HISS run on V on Si's site with added H near the interface of nitrided SiO2 on the polar faces of 4H-SiC, 3.1 Å into the 4H-SiC from interface 1, the Si face, (0001), of 4H-SiC against nitrided SiO2 (remark: one site in one model; shallow levels aren't counted) finished: equilibrium defect charge at EF − EV = 0, referenced to the 4H-SiC valence band = 2 e, most stable charge state when EF lies at the CBM of 4H-SiC = -2 e
r2SCAN run on Si vacancy near the interface of Al₂O₃ on the (0001) face of 4H-SiC, 0.8 Å into the 4H-SiC from interface 1, the Si face, (0001), of 4H-SiC against Al2O3, at a site bonded to 3 C + 1 O (remark: one site in one model; shallow levels aren't counted; the defect moves or rebonds away from this site) finished: equilibrium defect charge at EF − EV = 0, referenced to the 4H-SiC valence band = 2 e, most stable charge state when EF lies at the CBM of 4H-SiC = -4 e